Relaxed structures from a DFT study of interstitial O near the interface of amorphous HfO2 on amorphous Al2O3

They can include metastable forms and reference structures, such as a clean host or a free molecule. Learned potentials proposed many of the starting structures, and made any amorphous part.

A periodic cell (Al52Hf40O159, charge -2), relaxed in r2SCAN:
251
Lattice="11 0 0 0 11 0 0 0 23.3476" pbc="T T T"
Al 3.338 7.199 0.009
O 0.826 4.553 0.117
Hf 0.077 6.585 0.259
Hf 1.286 9.533 0.289
Hf 4.827 2.362 0.442
O 2.526 0.195 0.506
O 9.758 3.111 0.466
O 3.797 5.514 0.527
O 7.014 7.356 0.573
Hf 8.272 1.832 0.759
Hf 4.538 10.035 0.969
O 1.785 7.643 1.142
Hf 8.029 9.006 1.14
O 9.934 8.153 1.193
O 4.435 7.897 1.321
O 7.546 5.109 1.409
O 8.62 10.975 1.469
O 1.069 1.963 1.632
Hf 5.442 5.941 1.787
O 5.159 3.854 1.917
O 6.274 9.888 1.944
O 4.427 1.248 2.013
O 10.258 5.635 1.972
Hf 0.126 3.776 2.095
O 0.874 9.873 2.279
O 7.043 1.793 2.443
Hf 2.414 0.803 2.748
O 3.448 9.994 2.657
O 1.701 4.448 2.982
Hf 8.455 5.296 3.136
Hf 2.869 8.057 3.078
Hf 10.624 8.447 3.134
O 8.376 9.093 3.223
O 3.894 6.355 3.319
O 9.576 3.495 3.412
O 6.672 6.546 3.376
Hf 7.333 0.009 3.451
Hf 5.327 2.714 3.614
O 1.125 7.263 3.642
O 3.498 1.918 4.126
O 9.34 6.955 4.131
O 7.132 4.039 4.186
O 9.016 0.701 4.337
O 1.257 0.935 4.388
Hf 2.575 5.201 4.566
O 4.511 4.286 4.651
Hf 7.402 7.931 4.738
O 6.538 1.544 4.86
Hf 8.383 2.622 4.949
O 10.662 9.288 4.912
O 3.087 8.625 4.979
O 6.603 9.86 5.138
Hf 10.724 0.22 5.405
O 1.861 3.544 5.504
O 5.595 7.639 5.714
Hf 5.536 5.59 5.83
O 1.133 6.054 5.925
O 7.544 6.116 5.911
O 4.164 0.304 6.033
O 9.855 5.015 6.019
Hf 10.301 7.13 6.022
Hf 2.618 1.693 6.081
Hf 4.495 9.306 6.148
O 10.204 2.18 6.163
O 8.603 8.473 6.258
O 3.654 5.998 6.448
O 1.312 0.08 6.767
O 7.925 3.185 6.82
Hf 0.491 4.072 6.897
O 4.259 2.843 7.101
O 0.645 8.29 7.18
Hf 7.684 9.871 7.341
O 9.687 10.723 7.291
O 7.457 0.85 7.54
Hf 5.392 1.224 7.497
Hf 8.283 5.072 7.486
Hf 2.225 7.031 7.508
O 6.065 4.992 7.694
O 1.53 2.439 7.759
O 5.676 10.038 7.818
O 9.588 6.757 7.863
O 3.485 8.691 7.867
Hf 9.182 1.835 8.04
O 1.55 5.18 8.214
Hf 0.44 10.011 8.234
O 9.97 3.818 8.368
O 3.679 0.67 8.559
Hf 4.765 4.064 8.988
O 5.649 2.295 9.228
O 7.985 9.116 9.154
O 10.791 0.941 9.282
Hf 2.064 1.591 9.53
O 8.207 5.54 9.529
O 1.689 7.25 9.496
Hf 4.019 9.87 9.565
O 1.851 10.409 9.608
O 8.281 2.472 9.684
Hf 9.139 7.421 9.749
O 2.956 3.482 9.786
O 4.027 5.857 9.854
O 10.547 9.069 9.912
Hf 1.974 5.269 10.192
O 5.433 8.465 10.348
Hf 9.274 3.98 10.411
O 5.703 10.948 10.519
O 0.413 4.085 10.716
O 10.505 6.631 11.016
Hf 7.118 9.624 11.044
O 3.497 1.223 11.056
O 5.49 3.893 11.108
O 3.077 8.835 11.129
Hf 10.495 0.344 11.239
Hf 1.077 8.296 11.185
Hf 5.415 1.82 11.263
Hf 4.303 7.183 11.43
O 8.082 7.816 11.403
O 1.156 1.607 11.546
O 8.528 0.051 11.608
O 9.784 2.409 11.751
O 2.397 6.339 11.94
O 8.195 4.584 12.052
Al 0.366 3.227 12.271
Al 6.459 4.71 12.304
O 6.004 6.413 12.273
O 0.404 9.921 12.253
Al 2.723 1.472 12.673
O 6.878 1.844 12.719
Al 10.304 6.384 12.781
Al 8.633 1.559 12.914
Al 7.307 7.414 13.008
O 6.746 9.151 13.011
O 0.581 7.514 13.109
O 4.433 1.787 13.227
O 10.498 4.683 13.172
O 1.844 3.149 13.316
O 2.418 10.863 13.436
O 10.252 0.813 13.494
O 3.824 7.817 13.517
O 8.805 6.683 13.709
Al 8.648 4.465 13.941
Al 2.143 7.157 13.851
O 6.792 4.347 14.018
Al 0.604 10.657 13.986
Al 5.866 1.598 14.246
O 8.921 2.733 14.257
Al 3.324 9.75 14.527
O 4.495 5.454 14.578
Al 1.716 4.084 14.849
O 6.656 7.333 14.798
Al 6.685 9.532 14.782
O 6.721 0.261 14.873
Al 4.849 7.16 14.896
Al 10.432 2.05 15.031
O 1.97 8.661 14.972
O 1.984 5.853 15.067
O 10.652 9.719 15.128
O 1.013 1.138 15.171
Al 5.587 4.385 15.298
O 4.931 9.235 15.264
O 0.079 3.718 15.502
O 3.563 0.131 15.718
O 5.464 2.634 15.656
Al 8.448 7.223 15.666
O 8.198 9.074 15.665
O 8.669 5.148 15.753
O 2.707 3.229 16.026
Al 2.45 1.415 16.09
O 10.268 7.064 16.055
Al 0.443 8.496 16.199
O 9.644 1.12 16.276
Al 10.475 5.214 16.423
Al 9.38 10.28 16.359
O 4.304 7.093 16.625
Al 2.523 6.258 16.881
O 6.04 4.894 16.977
Al 4.529 10.269 16.977
O 1.707 7.791 17.321
Al 5.748 2.236 17.377
Al 7.836 4.864 17.382
O 0.975 5.385 17.364
O 7.597 6.948 17.395
O 7.443 2.852 17.548
O 10.606 9.664 17.548
Al 8.666 1.586 17.613
Al 5.781 7.431 17.608
O 8.197 10.897 17.744
O 5.544 0.553 17.767
O 2.679 1.575 17.799
Al 2.708 3.404 17.843
O 5.706 9.155 17.764
O 9.74 4.513 17.982
O 3.356 5.14 18.069
O 3.083 10.052 18.112
O 4.582 3.103 18.483
Al 5.089 4.924 18.521
Al 6.821 10.278 18.629
Al 2.217 8.664 18.701
O 1.304 3.488 18.991
Al 0.322 4.985 19.023
O 5.553 6.592 19.142
Al 2.83 0.48 19.234
O 9.373 2.026 19.158
O 7.755 5.148 19.187
Al 10.812 10.327 19.169
Al 8.049 7.008 19.308
O 0.987 0.592 19.511
O 7.517 8.815 19.511
Al 8.932 3.819 19.572
O 9.724 7.12 19.637
O 0.848 9.028 19.759
O 3.19 7.896 19.918
O 1.148 6.268 19.976
O 6.834 0.367 20.17
Al 1.102 2.23 20.199
O 2.857 1.937 20.347
O 5.424 4.453 20.285
Al 4.052 3.198 20.418
O 9.575 10.696 20.371
Al 8.409 1.225 20.506
O 10.356 4.257 20.543
Al 0.092 7.62 20.497
O 3.934 10.608 20.487
Al 2.751 6.308 20.747
O 7.916 2.987 20.79
Al 5.801 6.114 20.979
O 3.056 4.54 21.124
Al 4.087 8.864 21.139
O 7.365 6.991 21.183
Al 7.303 8.76 21.249
Al 5.397 0.31 21.288
O 5.17 2.248 21.421
Al 6.496 3.489 21.604
O 4.405 6.983 21.712
O 5.724 9.386 21.666
O 0.586 2.435 21.895
Al 9.661 10.577 22.119
O 0.14 8.196 22.227
O 8.641 1.005 22.28
Al 10.468 3.906 22.322
O 6.412 5.086 22.384
O 1.996 6.396 22.391
O 8.442 9.335 22.478
O 9.51 5.621 22.679
O 3.173 8.995 22.741
O 0.179 -0.001 22.873
Al 2.581 4.606 22.893
O 5.275 0.439 23.072
Al 7.786 5.934 23.113
O 6.754 2.743 23.244
O 2.94 2.847 23.233
Al 1.463 1.584 23.252

A periodic cell (Al52Hf40O159, charge +1, net moment 1 μB), relaxed in r2SCAN:
251
Lattice="11 0 0 0 11 0 0 0 23.3476" pbc="T T T"
O 0.766 4.513 0.142
Hf 0.077 6.557 0.215
Hf 1.205 9.485 0.333
Hf 4.689 2.304 0.437
O 2.423 0.158 0.538
O 9.675 3.103 0.508
O 3.777 5.437 0.515
O 7.173 7.271 0.644
Hf 8.167 1.88 0.791
Hf 4.55 9.972 0.94
O 10.107 8.248 1.149
Hf 8.111 8.957 1.064
O 1.772 7.591 1.16
O 4.451 7.804 1.308
O 8.608 0.025 1.486
O 7.481 4.962 1.535
O 0.986 1.915 1.675
Hf 5.362 5.8 1.836
O 6.352 9.826 1.774
O 4.4 1.176 2.026
O 5.073 3.759 1.976
O 10.233 5.671 2.019
Hf 0.111 3.752 2.126
O 0.927 9.813 2.38
O 7.06 1.805 2.632
O 3.481 9.926 2.622
Hf 2.335 0.685 2.75
O 1.681 4.382 3.023
Hf 2.946 7.987 3.031
Hf 10.725 8.261 3.15
O 8.505 9.051 3.148
Hf 8.485 5.259 3.217
O 3.957 6.268 3.329
Hf 7.442 10.931 3.324
O 9.565 3.485 3.505
O 6.653 6.453 3.523
Hf 5.226 2.582 3.657
O 1.259 7.112 3.691
O 3.44 1.808 4.143
O 9.392 6.928 4.216
O 1.23 0.851 4.44
O 8.96 0.6 4.516
O 7.216 4.13 4.484
O 4.511 4.202 4.601
Hf 2.562 5.194 4.593
Hf 7.485 7.998 4.67
O 6.368 9.771 4.666
O 3.263 8.526 4.918
O 10.801 9.126 4.964
Hf 8.413 2.569 5.107
O 6.449 1.661 5.185
Hf 10.754 0.087 5.483
O 1.887 3.533 5.576
Hf 5.693 5.543 5.586
O 5.828 7.583 5.879
O 1.232 6.04 6.044
O 7.733 6.249 5.964
Hf 4.657 9.307 5.996
O 4.181 0.268 6.052
Hf 2.612 1.635 6.116
O 10.284 2.118 6.223
O 9.922 5.121 6.191
Hf 10.44 7.213 6.165
O 8.601 8.661 6.189
O 3.789 5.922 6.365
O 1.403 0.027 6.835
O 4.329 2.834 6.994
O 8.098 3.174 6.996
Hf 0.593 4.128 7.008
Hf 5.658 1.256 7.181
O 0.878 8.2 7.342
O 9.902 10.631 7.411
O 7.735 0.818 7.541
O 6.264 5.016 7.483
Hf 2.543 6.96 7.636
Hf 7.931 9.832 7.605
O 5.89 10.124 7.644
Hf 8.393 5.084 7.653
O 1.574 2.452 7.841
O 3.694 8.71 7.791
O 9.515 6.957 7.955
Hf 9.423 1.802 8.132
O 1.513 5.318 8.38
Hf 0.629 9.949 8.38
O 10.062 3.835 8.481
O 3.845 0.809 8.603
Hf 4.883 4.016 8.611
O 6.005 2.356 8.915
O 4.121 5.887 9.217
O 10.962 0.807 9.4
O 8.431 9.275 9.4
Hf 4.286 9.957 9.368
Hf 2.207 1.675 9.617
O 3.221 3.511 9.698
O 8.374 5.456 9.673
O 2.132 10.372 9.713
O 2.308 7.322 9.894
O 5.795 8.459 9.943
O 0.016 8.681 9.948
Hf 9.438 7.362 9.956
O 8.863 2.22 10.058
Hf 2.187 5.216 10.273
O 5.871 10.974 10.336
O 0.831 3.695 10.526
Hf 9.637 4.043 10.607
O 5.733 3.986 10.786
Hf 4.493 7.157 10.775
Hf 5.624 1.907 10.888
O 10.683 6.02 10.923
Hf 7.208 9.619 11.039
O 3.737 1.48 11.224
O 3.677 9.009 11.19
Hf 10.187 0.831 11.346
Hf 1.579 8.967 11.348
O 8.255 7.847 11.502
O 1.309 1.397 11.588
O 8.239 0.249 11.765
O 3.3 5.877 11.945
O 6.047 6.508 12.03
Al 6.559 4.811 12.07
O 10.989 10.105 12.112
O 10.221 2.705 12.184
Al 0.956 3.113 12.216
O 8.356 4.603 12.236
Al 0.092 6.279 12.629
Al 2.774 1.161 12.722
O 6.472 2.012 12.717
O 1.392 7.449 12.694
O 0.825 4.748 13.003
Al 7.239 7.463 12.974
O 6.688 9.186 12.976
O 2.13 10.415 13.21
Al 8.078 1.198 13.37
O 2.299 2.841 13.375
O 4.263 0.585 13.621
Al 2.845 6.556 13.583
O 9.957 7.156 13.594
O 9.804 0.67 13.68
O 6.493 4.514 13.855
O 8.625 6.726 13.941
Al 0.328 10.62 13.896
O 3.562 8.182 13.988
Al 8.247 4.363 14.08
Al 5.609 1.499 14.211
O 8.561 2.671 14.329
Al 3.569 10.001 14.283
O 4.348 5.827 14.504
O 6.972 0.409 14.58
Al 1.538 4.089 14.657
Al 6.742 9.64 14.721
O 6.558 7.437 14.779
O 0.85 1.181 14.863
Al 10.213 2.076 14.887
O 1.947 5.846 15.033
Al 4.794 7.513 15.085
O 10.802 3.815 15.233
Al 5.313 4.538 15.155
O 10.818 9.614 15.249
O 5.193 2.72 15.444
O 5.089 9.523 15.383
O 8.2 9.174 15.61
O 8.404 5.062 15.772
Al 8.184 7.314 15.791
O 3.056 10.851 15.775
Al 2.157 1.355 16.035
O 2.372 3.202 15.986
O 9.674 1.201 16.335
O 9.906 7.019 16.309
Al 10.234 5.159 16.416
Al 9.301 10.398 16.362
Al 10.996 8.397 16.524
O 4.197 7.293 16.727
Al 2.292 6.255 16.792
O 5.815 4.869 16.875
Al 4.304 10.298 17.014
Al 5.511 2.341 17.221
O 1.576 7.891 17.161
Al 7.603 4.675 17.337
O 0.745 5.443 17.308
O 7.238 2.844 17.393
O 7.321 7.115 17.421
O 5.335 0.661 17.493
Al 8.53 1.661 17.564
O 10.298 9.655 17.65
O 7.995 10.993 17.595
O 2.486 1.553 17.742
Al 2.514 3.391 17.779
Al 5.582 7.586 17.795
O 9.591 4.381 17.94
O 3.178 5.152 17.913
O 5.462 9.289 18.021
O 2.915 10.067 18.191
O 4.401 3.142 18.432
Al 4.888 4.957 18.462
Al 6.763 10.319 18.631
Al 2.094 8.643 18.676
O 1.156 3.523 18.954
Al 0.16 5.026 18.999
O 9.142 2.058 19.142
O 7.611 5.14 19.074
Al 2.67 0.501 19.245
O 5.313 6.565 19.17
Al 7.989 7.012 19.229
Al 10.674 10.364 19.227
O 7.578 8.896 19.449
O 0.839 0.626 19.539
O 9.699 6.928 19.507
Al 8.813 3.851 19.585
O 0.678 8.994 19.685
O 1.102 6.252 19.939
O 3.056 7.914 19.931
O 6.694 0.438 20.105
Al 0.982 2.287 20.197
O 2.735 1.975 20.302
O 5.347 4.434 20.273
Al 3.964 3.198 20.381
Al 10.995 7.56 20.444
O 9.44 10.784 20.39
Al 8.258 1.284 20.525
O 10.262 4.243 20.543
O 3.787 10.64 20.524
Al 2.683 6.304 20.749
O 7.83 3.051 20.861
Al 5.734 6.107 20.96
O 7.266 7.021 20.994
O 2.974 4.528 21.106
Al 3.985 8.889 21.124
Al 7.246 8.768 21.172
Al 5.276 0.324 21.258
O 5.058 2.252 21.427
Al 6.372 3.508 21.629
O 5.658 9.391 21.585
O 4.33 6.971 21.704
O 0.47 2.41 21.911
Al 9.556 10.652 22.128
O 0.091 8.093 22.162
O 8.489 1.035 22.314
Al 10.381 3.879 22.335
O 6.396 5.124 22.394
O 1.952 6.346 22.411
O 8.399 9.33 22.422
O 9.461 5.559 22.718
O 3.124 8.964 22.773
Al 2.514 4.561 22.879
O 0.089 10.955 22.899
O 5.171 0.422 23.044
O 2.82 2.801 23.231
Al 1.348 1.541 23.273
O 6.612 2.755 23.297
Al 7.785 5.763 23.279
Al 3.332 7.15 23.338

A periodic cell (Al52Hf40O159, charge -2), relaxed in r2SCAN:
251
Lattice="11 0 0 0 11 0 0 0 23.3476" pbc="T T T"
Al 7.8 5.769 0
O 0.775 4.525 0.146
Hf 0.068 6.558 0.265
Hf 1.22 9.505 0.3
Hf 4.721 2.309 0.427
O 2.441 0.177 0.511
O 9.68 3.089 0.504
O 3.771 5.459 0.509
O 7.106 7.274 0.648
Hf 8.19 1.83 0.78
Hf 4.511 10.003 0.946
O 1.769 7.619 1.135
Hf 8.055 8.969 1.07
O 10.018 8.21 1.152
O 4.425 7.843 1.308
O 8.605 10.986 1.475
O 7.487 4.979 1.581
O 0.999 1.943 1.659
Hf 5.356 5.839 1.838
O 6.303 9.854 1.787
O 4.399 1.172 2.001
O 5.069 3.778 1.952
O 10.191 5.625 2.02
Hf 0.065 3.766 2.152
O 0.878 9.86 2.31
O 7.035 1.773 2.562
O 3.435 9.949 2.635
Hf 2.355 0.744 2.742
O 1.636 4.418 3.038
Hf 2.861 8.017 3.04
Hf 10.621 8.392 3.136
O 8.393 9.047 3.161
Hf 8.415 5.252 3.315
O 3.865 6.298 3.296
Hf 7.337 10.921 3.373
O 9.527 3.465 3.513
O 6.578 6.463 3.466
O 1.128 7.216 3.641
Hf 5.282 2.653 3.661
O 3.465 1.855 4.128
O 9.357 6.964 4.154
O 7.067 3.966 4.316
O 8.937 0.589 4.449
O 1.219 0.904 4.389
O 4.473 4.25 4.622
Hf 2.563 5.194 4.602
Hf 7.383 7.927 4.704
O 6.309 9.751 4.716
O 3.127 8.556 4.936
O 10.688 9.217 4.935
Hf 8.341 2.521 5.045
O 6.443 1.527 5.086
Hf 10.734 0.161 5.44
O 1.867 3.541 5.559
Hf 5.608 5.561 5.724
O 7.653 6.059 5.793
O 5.678 7.594 5.825
O 1.186 6.077 5.975
Hf 10.364 7.166 6.045
Hf 4.569 9.296 6.005
O 4.142 0.276 6.066
Hf 2.627 1.679 6.103
O 9.952 5.046 6.096
O 10.217 2.11 6.185
O 8.523 8.577 6.204
O 3.702 5.963 6.426
O 1.365 0.056 6.777
O 7.992 3.158 6.913
O 4.314 2.809 7.036
Hf 0.578 4.124 6.999
O 0.739 8.272 7.21
Hf 5.542 1.253 7.291
O 9.801 10.662 7.346
Hf 8.337 5.085 7.49
Hf 7.838 9.831 7.547
O 7.618 0.821 7.583
O 6.165 5.026 7.591
Hf 2.333 7.043 7.555
O 5.813 10.034 7.676
O 1.561 2.425 7.818
O 9.519 6.866 7.841
O 3.608 8.686 7.792
Hf 9.335 1.8 8.088
O 1.588 5.272 8.295
Hf 0.54 10.006 8.298
O 10.007 3.815 8.405
O 3.846 0.714 8.638
Hf 4.926 4.112 8.934
O 5.936 2.345 9.044
O 10.877 0.833 9.325
O 8.223 9.168 9.323
Hf 4.221 9.817 9.42
O 8.274 5.46 9.539
Hf 2.233 1.672 9.586
O 3.154 3.53 9.671
O 1.941 7.324 9.675
O 2.021 10.364 9.662
O 4.211 5.9 9.793
Hf 9.316 7.323 9.825
O 10.812 8.752 9.805
O 8.783 2.216 9.997
O 5.678 8.414 10.244
Hf 2.197 5.369 10.27
O 5.82 10.888 10.367
O 0.768 3.902 10.517
Hf 9.573 4.082 10.514
Hf 5.658 1.782 10.99
O 5.653 3.89 10.952
O 10.432 6.082 10.964
O 3.421 8.95 11.138
Hf 7.199 9.573 11.102
O 3.735 1.49 11.197
Hf 1.351 8.911 11.194
Hf 10.121 0.904 11.275
Hf 4.51 7.209 11.429
O 1.285 1.488 11.503
O 8.357 7.861 11.502
O 8.175 0.29 11.775
O 10.934 10.172 11.995
O 10.183 2.747 12.058
O 8.299 4.43 12.108
O 2.837 6.157 12.081
Al 0.887 3.231 12.153
Al 6.559 4.65 12.22
O 6.211 6.392 12.208
Al 2.753 1.191 12.691
Al 10.649 6.284 12.718
O 6.48 2.024 12.831
O 0.84 7.608 12.76
Al 7.541 7.311 13.025
O 6.847 9.05 13.035
O 0.561 4.812 13.075
O 2.099 10.472 13.147
O 2.257 2.956 13.262
Al 8.114 1.263 13.425
O 4.022 7.948 13.509
O 4.236 0.573 13.574
O 9.876 0.771 13.595
O 9.054 6.361 13.595
Al 2.345 7.12 13.746
Al 0.351 10.677 13.788
O 6.692 4.443 13.987
Al 8.467 4.487 14.04
Al 5.597 1.365 14.264
O 8.694 2.749 14.343
Al 3.36 9.832 14.377
O 7.028 0.334 14.591
Al 1.597 4.18 14.55
O 4.462 5.538 14.571
O 0.946 1.198 14.838
O 6.809 7.282 14.783
Al 6.785 9.546 14.754
Al 10.311 2.092 14.898
Al 4.96 7.192 14.887
O 2.095 8.531 14.95
O 1.982 5.901 15.041
O 10.706 9.67 15.071
Al 5.474 4.362 15.241
O 10.903 3.8 15.301
O 5.074 9.421 15.324
O 5.287 2.575 15.542
O 8.246 9.096 15.687
O 8.573 5.205 15.805
O 3.224 10.994 15.792
O 2.423 3.276 15.879
Al 8.406 7.243 15.872
Al 2.276 1.457 15.996
O 10.258 7.054 16.095
Al 0.561 8.453 16.099
O 9.761 1.146 16.292
Al 9.47 10.292 16.339
Al 10.433 5.192 16.405
O 4.332 7.154 16.588
Al 2.573 6.254 16.783
O 5.984 4.807 16.918
Al 4.401 10.236 16.967
Al 5.687 2.243 17.302
O 7.426 2.798 17.348
Al 7.763 4.67 17.337
O 0.992 5.224 17.329
O 1.697 7.721 17.342
O 5.53 0.532 17.531
O 7.477 7.054 17.453
O 10.66 9.688 17.519
Al 8.676 1.588 17.561
Al 2.17 3.618 17.646
O 2.51 1.737 17.727
Al 5.68 7.478 17.706
O 8.187 10.909 17.662
O 3.348 5.027 17.938
O 9.685 4.482 17.959
O 5.537 9.181 17.951
O 2.964 10.091 18.145
Al 5.069 4.838 18.505
O 4.776 3.023 18.589
Al 6.804 10.293 18.569
Al 2.129 8.671 18.711
O 9.241 2.061 19.148
O 1.073 3.526 19.06
Al 0.138 5.067 19.083
O 7.652 5.085 19.096
O 5.402 6.525 19.135
Al 2.729 0.565 19.165
Al 10.757 10.348 19.155
Al 8.031 6.984 19.261
O 7.622 8.873 19.438
O 0.909 0.621 19.507
O 9.754 6.903 19.525
Al 8.84 3.82 19.611
O 0.735 9.014 19.757
O 3.112 7.919 19.936
O 1.137 6.261 19.965
O 6.748 0.401 20.088
Al 1.04 2.244 20.228
O 2.786 1.973 20.304
Al 4.028 3.187 20.341
O 9.514 10.756 20.349
O 5.378 4.474 20.37
Al 8.307 1.248 20.497
Al 0.037 7.575 20.471
O 3.846 10.652 20.472
O 10.215 4.304 20.607
Al 2.731 6.3 20.749
O 7.827 2.995 20.832
Al 5.771 6.122 20.991
O 7.304 7.02 21.001
O 3.001 4.519 21.098
Al 4.021 8.91 21.113
Al 5.319 0.333 21.238
Al 7.271 8.773 21.151
O 5.091 2.251 21.444
Al 6.407 3.513 21.642
O 5.689 9.389 21.569
O 4.362 6.979 21.714
O 0.492 2.423 21.915
Al 9.588 10.611 22.092
O 0.091 8.106 22.193
O 8.529 1.003 22.285
Al 10.392 3.894 22.362
O 6.451 5.125 22.426
O 1.965 6.357 22.4
O 8.407 9.319 22.414
O 3.136 8.986 22.746
O 9.463 5.583 22.757
Al 2.527 4.573 22.867
O 0.104 10.964 22.872
O 5.192 0.412 23.03
O 2.845 2.815 23.234
Al 1.377 1.57 23.275
O 6.653 2.746 23.295
Al 3.331 7.168 23.335
